First-principles data

According to DD-RSH-CAM, interstitial K in alpha-quartz GeO2 (P3121) has a distance between K and its nearest neighbor O in the +1 charge state of 2.39 Å and a distance between K and its nearest neighbor O in the 0 charge state of 2.40 Å.